{"compound": "rosiaite-type PbSb2O6", "system": "calculated at 300 K", "method": "r2SCAN", "median heat-carrier speed in the most thermally conductive direction [km s⁻¹]": 1.8, "median heat-carrier lifetime in the most thermally conductive direction [ps]": 3.7}